Computed values

- ZnO (space group P63mc), Mn on Zn's site at the I2 stacking fault on (0001), charge 0: PBEsol on r2SCAN geometries (remark: not checked against measurements) E_seg at the site nearest the fault plane, negative for binding -0.029 eV
- Cl in place of one Ti atom 2.2 Å below the TiN(100) surface, Cl relaxes off the site: rev-vdW-DF2 (remark: this method missed its lab check on pure metals; metastable, as the impurity lies over 1 eV lower away from the site; reference state: run without spin, though it may be magnetic) energy change on moving the impurity to this site from an equivalent site 4.2 Å below the surface 0.75 eV
- ruthenium aluminide (RuAl) (space group Pm-3m), scandium on an aluminum site at an antiphase domain boundary lying on (112), with a shift of 1/2[11-1], after sliding sideways from the ideal structure: PBEsol on r2SCAN geometries (remark: not checked against measurements) E_seg at the site nearest the fault plane, negative for binding -0.235 eV
- tantalum (Ta) (space group Im-3m), Sc_Ta at the (112) CTB, after sliding sideways from the ideal structure: DFT (r2SCAN) (remark: not checked against measurements; the reference site may not be converged) E_seg at the site nearest the fault plane, negative for binding -0.166 eV
- silicon carbide (SiC) (space group P6_3mc), hafnium substituting for silicon at a (0001) quadruple Shockley-type stacking fault, (4,4) in Zhdanov notation,, 4H polytype, Zhdanov numbers counted towards the Si face, charge 0: r2SCAN (VASP) (remark: not checked against measurements) segregation energy at the site closest to the fault plane (relative to the bulk cubic site, negative if bound) 0.225 eV, E_seg at the lowest-energy site near the fault (referenced to the cubic site in the bulk, negative means bound) 0.010 eV
- AlN (space group P63mc), Mn on Al's site at the prismatic stacking fault on (11-20), with a shift of 1/2[1-101], charge -1: HSE06 on r2SCAN geometries (remark: not checked against measurements) E_seg at the site nearest the fault plane, negative for binding -0.314 eV
- ruthenium (Ru) (space group P6_3/mmc), Mo solute atom at an Ru lattice site near the I1 SF on (0001): PBEsol on r2SCAN geometries (remark: not checked against measurements; the reference site may not be converged) E_seg at the site nearest the fault plane, negative for binding -0.032 eV
- gallium antimonide (GaSb) (space group F-43m), He in an interstitial site at the intrinsic (111) stacking fault, charge 0: HSE06 on r2SCAN geometries (remark: not checked against measurements) segregation energy at the lowest-energy site in the fault (negative = bound) -0.130 eV
- gallium nitride (GaN) (space group P6_3mc), Ge substituting for N at an IDB*-type inversion domain boundary on (10-10), charge -1: PBEsol on r2SCAN geometries (remark: not checked against measurements) E_seg at the site nearest the fault plane, negative for binding 0.175 eV, segregation energy at the lowest-energy site near the fault (negative = bound) -0.012 eV
- Cl in place of one Ti atom in the top plane of the Si/Ti-terminated C54-TiSi2(131) surface, axes a < b < c, Cl relaxes off the site: BEEF-vdW on rescaled rev-vdW-DF2 geometries (remark: the same calculation in rev-vdW-DF2 missed its lab check on pure metals; metastable, as the impurity lies lower away from the site; reference state: a host atom moved far off its site; reference state: metastable, as a structure with a displaced host atom lies lower) energy change on moving the impurity to this site from an equivalent site 4.6 Å below the surface -4.81 eV
- aluminum arsenide (AlAs) (space group F-43m), As vacancy at an APB lying on the (110) plane, after sliding sideways from the ideal structure, charge +1: DFT (r2SCAN) (remark: not checked against measurements; the reference site may not be converged) E_seg at the site nearest the fault plane, negative for binding -1.311 eV
- molybdenum (Mo) (space group Im-3m), sulfur on the molybdenum sublattice at the γus configuration for (112) slip by 1/2[11-1]: DFT (r2SCAN) (remark: not checked against measurements) E_seg at the site nearest the fault plane, negative for binding -1.679 eV